Calculations on ordered SnS1.5Se0.5 in #156 (+1.5% (11-20) biaxial strain) with PBE0@PBE yield a calculated E_gap of 1.91 eV.